Computed values

the aqueous cleavage of the Si-Ge bond of SiH(OH)2-GeH3 (a cluster model of SiGe) by HF2⁻ with NH4⁺, 3 further explicit waters, etchant at 1 mol/L, its parts already together, associative path by ωB97M-V/SMD//B3LYP-D4 (remark: this method missed its lab check) → electronic energy ΔE of the product complex referenced to the free reactants -151.1 kJ mol⁻¹
amorphous multicomponent oxide with In, Ga and Zn cations in a mole ratio of 1:1:4, O atom (bonded to 1 In, 1 Ga and 2 Zn; 3.47 Å from the defect) at an O vacancy (charge +2; the missing O was bonded to 1 Ga and 2 Zn; nearest metals Zn at 2.1 Å, Zn at 2.3 Å, Ga at 2.9 Å, Zn at 3.1 Å and Zn at 3.2 Å) by LAK on r2SCAN geometries (remark: such values missed their lab check; a learned potential made the glass) → ¹⁷O quadrupole coupling C_Q (eQV_zz/h) -1.59 MHz
a single Ni adatom on Ag(111) under 3% of biaxial compression by transition-state theory on RPBE with r2SCAN+rVV10's prefactor (remark: not checked against measurements; only a scale, as the barrier is under 3 kT) → Γ$_{hop}$ per path in the easiest direction at 25 °C 5.2e+11 s⁻¹, Γ$_{hop}$ per path in the easiest direction at 100 °C 6.8e+11 s⁻¹, Γ$_{hop}$ per path in the easiest direction at 250 °C 9.3e+11 s⁻¹, Γ$_{hop}$ per path in the easiest direction at 400 °C 1.1e+12 s⁻¹
N diffusion into the stepped Mo(321) surface, most weakly bound atom of a 5.4 atoms/nm² N adlayer (3 per cell), the rest remaining adsorbed, from its most stable subsurface site within 2.15 Å of the surface to its most stable site at a depth of 2.15–4.3 Å by RPBE on rescaled rev-vdW-DF2 geometries (remark: not checked against measurements) → overall activation energy (no ZPE) 1.56 eV
ordered Hf$_{0.5}$Zr$_{0.5}$O$_2$ in Pc, monoclinic, substitutional germanium on the hafnium site, spin magnetic moments of 0 and 1 μB in charge states 0 and -1, respectively by r2SCAN (remark: one charge is never the lowest (negative U); one vibration describes it poorly; the host also self-traps holes; from an extrapolated curve; such barriers missed their lab check, and real ones can be far lower) → Marcus-theory energy barrier to hole capture, initial charge -1 0.41 eV
all-amorphous HfO$_2$-on-InGaZn$_4$O$_7$ stack, Hf atom (bonded to 6 O at 1.92 to 2.41 Å; 2.5 Å from the defect's centre; 0.6 Å into the amorphous HfO2 from the interface) at an O vacancy with added NH (charge +6; 1.6 Å into the amorphous InGaZn4O7 from the interface) in a stack by r2SCAN ΔSCF on HSE06 geometries (remark: atoms' shifts narrowly missed their lab check; one small model of the interface; includes a wider rearrangement of the stack; an unsure alignment; atoms move off their sites; the passivant doesn't stay bonded at the defect; the frozen core made Hf's shifts 21% too large in test molecules) → Hf 4f binding energy shift relative to the average inside the defect-free amorphous HfO$_2$ 0.40 eV
hydroxylated monoclinic HfO$_2$($\bar{1}$11) surface with terminal and bridging OH densities of 2.3 and 2.3 nm⁻², respectively, reaction O-H* + Ta(NtBu)(NEt2)3 → O-Ta(NtBu)(NEt2)2* + HNEt2 (first ligand exchange), 1.31 nm² surface cell by ωB97M-V//r2SCAN+rVV10 (remark: r2SCAN+rVV10 missed its lab check on barriers; the path ends above the lowest product, and the step's own rise may be far lower) → E$_a$,overall incl. desorption (largest energy increase from any state to a later one) 1.34 eV
P-doped GaAs (F-43m, 6.9×10²⁰ cm⁻³, 3.12% of As sites substituted), periodically repeated neutral dopants, lattice constants fixed at the undoped r2SCAN values, no SOC by LAK on r2SCAN geometries (remark: not checked against measurements) → valence-band shift ΔE$_v$ relative to the undoped crystal, aligned at the host cores -0.014 eV, unfolded weight at the valence band edge E$_v$ 100 %, P character at the top of the valence band 1.8 %, conduction-band shift ΔE$_c$ relative to the undoped crystal, aligned at the host cores -0.004 eV, conduction-band-edge spectral weight after doping 100 %, P share of the CB edge 1.8 %
ferroelectric Pca2_1 ZrO$_2$(001) film sandwiched between Mo(110) electrodes under short-circuit conditions, 8 cation planes thick, bcc Mo strained to fit the film, abrupt single-domain model, polarization counted from cubic fluorite, polarized from bottom to top, with one O moved from the film's outermost layer into the electrode at the top interface, one per 80 Å², neutral cell, planes counted from the interface that the polarization points away from by r2SCAN+rVV10 (remark: not checked against measurements) → energy shift of the bands in cation layer 1 upon defect formation (E$_F$ set to zero) 0.01 eV, energy shift of the bands in cation layer 2 upon defect formation (E$_F$ set to zero) 0.03 eV, energy shift of the bands in cation layer 3 upon defect formation (E$_F$ set to zero) 0.05 eV, energy shift of the bands in cation layer 4 upon defect formation (E$_F$ set to zero) 0.07 eV, energy shift of the bands in cation layer 5 upon defect formation (E$_F$ set to zero) 0.08 eV, energy shift of the bands in cation layer 6 upon defect formation (E$_F$ set to zero) 0.09 eV
added Ru atom in a-Y$_2$O$_3$, total cell charge +2, mean over cells of the lowest-energy site by r2SCAN (remark: this method missed its lab check; a learned potential made the glass) → shortest interatomic distance from Ru 1.92 Å
formation of CN* and H* from HCN* on the Al/Co-terminated CoAl(110) slab with Al preadsorbed at an areal density of 14.3 nm⁻², surface cell area 0.91 nm² by r2SCAN+rVV10//rev-vdW-DF2 (remark: the same calculation in rev-vdW-DF2 missed its lab check on clean surfaces' barriers; the slab's lower magnetic state isn't used) → intrinsic activation energy of the surface step, from the adsorbed reactant 1.39 eV, E$_a$,rev (from separately adsorbed products) 1.49 eV, transition-state energy referenced to the vapor-phase reactant -0.27 eV, E$_{TS}$(covered) − E$_{TS}$(clean), both relative to the gas phase 1.35 eV
reaction AlH2(Me-amd)* → AlH(Me-amd)* + H* on Al-terminated Ni2Al3(10-11), Me-amd: N,N'-dimethylacetamidinate by optB88-vdW//rev-vdW-DF2 (remark: the same calculation in rev-vdW-DF2 missed its lab check) → intrinsic activation energy of the surface step, from the adsorbed reactant 0.73 eV, transition-state energy referenced to the vapor-phase reactant -2.28 eV